wurtzite AlAs(10-10), 17.4 Å thick; PET-OMat-S (machine-learned potential); surface energy 0.63 J/m²
CdBiS2Br (C2/m); revPBE; energy of formation -0.60 eV per atom
VPtNi (Pmmm); GGA-PBEsol; density of states within about 0.2 eV of the Fermi level 0.799 states/eV per atom
monoclinic ordered Ti0.5Zr0.5SnS4 (C2/m); GGA-PBE (remark: doubtful: it includes the strain energy of another functional's geometry); energy of mixing from TiSn3S8 and TiZr3S8 in the R-3m structure 29.64 meV/atom
orthorhombic KFe2S3(110) (Cmcm), 6.7 Å thick; DFT-LDA (remark: doubtful); theoretical band gap 0.00 eV
trigonal NbHf2S2Te4 (P3m1), Se_S defect (next to 3 Hf), 1 of 8 replaced; DFT-LDA; density of states within about 0.4 eV of the Fermi level 0.457 states/eV per atom
Ruddlesden–Popper Ba3Zr2O7, As_O defect (site 1 of 3), 1 of 14 replaced; GGA-PBEsol; lattice constant c 21.77 Å; mean distance from the doped site to its 2 nearest neighbours 2.561 Å; change in volume per atom 7.903 %
monoclinic ordered Zr0.25Ti0.75O2 (P2/m), V_O (q = 0) defect (site 2 of 4), 48-atom cell, μi = μi(pure element); GGA-PBEsol; defect formation energy 4.72 eV
Ge7Si3 (R3m), neutral Ge vacancy (site 4 of 7), 30-atom cell, Ge-rich; GGA-PBE (remark: doubtful); defect formation energy 2.44 eV
tetragonal InB5Al2N8 (I-4m2), Al_B (q = 0) defect (4-fold site), 32 atoms/cell; PBEsol+D3(BJ); theoretical widest gap near the Fermi level 3.076 eV; theoretical gap between filled and empty levels 3.076 eV
MoSTe, P_S defect in a sheet, doped with 14.3% phosphorus; SCAN; theoretical widest gap near the Fermi level 0.717 eV; theoretical gap between filled and empty levels 0.330 eV
monoclinic ordered Mg0.75Zn0.25Se0.5S0.5 (Cm); PET-OMAD-S (machine-learned potential); energy of mixing from Mg3ZnSe4 and Mg3ZnS4 in the Cm structure 8.433 meV/atom
orthorhombic ordered Al1.5Ga0.5PN (Cmc21); GGA-PBE; energy of formation -0.70 eV per atom
CSi7 (R3m), Al substituting for C, 1 in 4; PET-MAD-S 1.6 (machine-learned potential); substitution energy -0.99 eV
tetragonal Mg2PdZn(110) (P4/mmm), 4.5 Å thick; GGA-PBEsol; density of states within about 0.2 eV of the Fermi level 0.482 states/eV per atom
beta1-NiZn (P4/mmm); r2SCAN meta-GGA; energy of formation -0.26 eV per atom
rhombohedral ordered In1.5Al0.5O3 (R3); SevenNet-0 (machine-learned potential); bulk modulus 160 GPa
SiO2, film, in (100) orientation,, thickness ~8 Å, Se replacing the outermost O atoms; r2SCAN meta-GGA; work function 3.58 eV
Al7GaP4As4 (Pmm2), neutral P vacancy (next to 3 Al and 1 Ga), 32-atom cell; GGA-PBE; mean outward shift of the defect site's first shell of neighbours -0.176 Å; largest shift of a host atom 0.291 Å
monoclinic HfPtS2Se2 (Pm); rev-vdW-DF2; hole mass (harmonic mean over directions) 0.797 m_e; shear modulus (Hill average) 22.44 GPa; Young's modulus (Hill average) 56.25 GPa; Poisson's ratio (Hill average) 0.253
rhombohedral ordered Hg0.5Zn0.5Se(11-20) (R3m), 4.1 Å thick; r2SCAN meta-GGA; ionization potential 5.86 eV
monoclinic ZrSnSe4 (P2/m); PBE+D3(BJ); lattice constant a 5.980 Å; lattice constant b 3.770 Å; lattice constant c 6.711 Å; density 5.776 g/cm³; mean distance to the nearest neighbour 2.698 Å; β of the conventional cell 92.16 °
Sb4SeTe5 (P-1), neutral Sb vacancy (next to 1 Se and 5 Te), 30-atom cell, from the pure elements; DFT-LDA (remark: doubtful: it includes the strain energy of another functional's geometry); defect formation energy 2.02 eV
trigonal ordered Cd0.5Hg0.5Se(11-20) (P3m1), 8.7 Å thick; GGA-PBE; ionization potential 5.53 eV